dichromium carbide (No. 166)
functional: HSE12s
N(E) within ~0.4 eV of E_F: 0.405 states/eV per atom

Nb2Pt2SeS3Te4, 2D sheet
functional: rSCAN
N(E) within ~0.4 eV of E_F: 0.476 states/eV per atom

intermetallic Co2AgAl3 (No. 123), Al(Co)^×, simulation box of 24 atoms
functional: HSE06 hybrid DFT
N(E) within ~0.4 eV of E_F: 0.197 states/eV per atom
spin polarization near the Fermi level: -2.35 %
cell spin magnetic moment: 5.27 μB
maximum atom-resolved spin moment: 1.061 μB

intermetallic Sc9ZrAl2 (No. 123)
functional: DFT (PBEsol)
N(E) within ~0.4 eV of E_F: 1.282 states/eV per atom

intermetallic CaPt2In7 (No. 69), Pb(In) (12-fold site), 1 of 21 replaced
functional: vdW-DF2
N(E) within ~0.4 eV of E_F: 0.372 states/eV per atom

vanadium gallium carbide V10Ga6C (No. 162)
functional: DFT (PBEsol)
N(E) within ~0.4 eV of E_F: 0.743 states/eV per atom

intermetallic TaAu5 (No. 123), Vac(Au)^× (site 3 of 3), simulation box of 24 atoms
functional: r²SCAN-L
N(E) within ~0.4 eV of E_F: 0.487 states/eV per atom

intermetallic Ti4Mo (No. 2), Vac(Ti)^× (next to 4 Mo and 10 Ti), simulation box of 30 atoms
functional: MS-B86bl
N(E) within ~0.4 eV of E_F: 1.340 states/eV per atom

ordered Ta0.75Nb0.25B (No. 221)
functional: LAK
N(E) within ~0.4 eV of E_F: 0.179 states/eV per atom

scandium tungsten carbide Sc2W2C3 (No. 2)
functional: r2SCAN meta-GGA
N(E) within ~0.4 eV of E_F: 0.329 states/eV per atom

Hf7ZrC3N5 (No. 156), O(N) (site 1 of 5), 20% O doping
functional: MS-B86bl
N(E) within ~0.4 eV of E_F: 0.264 states/eV per atom

hafnium zirconium titanium nitride Hf4Zr2TiN7 (No. 160), O(N) (site 4 of 7), 4.76% O doping
functional: vdW-DF3-opt1
N(E) within ~0.4 eV of E_F: 0.338 states/eV per atom

intermetallic Ru4BeSn7 (No. 74), long dopant–dopant distance
functional: HSE12s
N(E) within ~0.4 eV of E_F: 0.467 states/eV per atom

B2 IrAl (No. 221), Sc(Ir), 6.25% Sc doping
functional: r²SCAN+rVV10
N(E) within ~0.4 eV of E_F: 0.385 states/eV per atom

Ba4LaO5 (I4)
functional: HSE06 hybrid DFT
N(E) within ~0.4 eV of E_F: 0.192 states/eV per atom

intermetallic Ag3Cu2Al3 (No. 156), Cu(Al)^× (next to 3 Ag and 9 Al), simulation box of 32 atoms
functional: WC
N(E) within ~0.4 eV of E_F: 0.301 states/eV per atom

TaPdCu4 (F-43m), W substituting for Ta, 1 in 4
functional: r²SCAN+D3(BJ)
remark: doubtful: the average over energy may be far from the value at the Fermi level itself, and can even change the other way
N(E) within ~0.4 eV of E_F: 0.465 states/eV per atom

Ca2MgPt4Al3 (P-4m2)
functional: r2SCAN meta-GGA
N(E) within ~0.4 eV of E_F: 0.415 states/eV per atom

intermetallic Zr2Sn (No. 62)
functional: SG4
N(E) within ~0.4 eV of E_F: 0.884 states/eV per atom

intermetallic LaCu5 (No. 216), Vac(Cu)^× (16-fold site), simulation box of 24 atoms
functional: r²SCAN+SOC
N(E) within ~0.4 eV of E_F: 0.459 states/eV per atom

tungsten manganese silicide WMn2Si (No. 225), Nb(W), 1 of 8 replaced
functional: r²SCAN+SOC
N(E) within ~0.4 eV of E_F: 0.532 states/eV per atom

Ti2Pt2SSe7 (P3m1)
functional: r²SCAN+SOC
N(E) within ~0.4 eV of E_F: 0.313 states/eV per atom

WSeTe, Ga(W) in a sheet, 25% Ga doping
functional: r²SCAN+SOC
N(E) within ~0.4 eV of E_F: 0.354 states/eV per atom

intermetallic CoCuAl (No. 156)
functional: DFT (PBEsol)
N(E) within ~0.4 eV of E_F: 0.843 states/eV per atom
spin polarization near the Fermi level: -36.77 %
maximum atom-resolved spin moment: 0.951 μB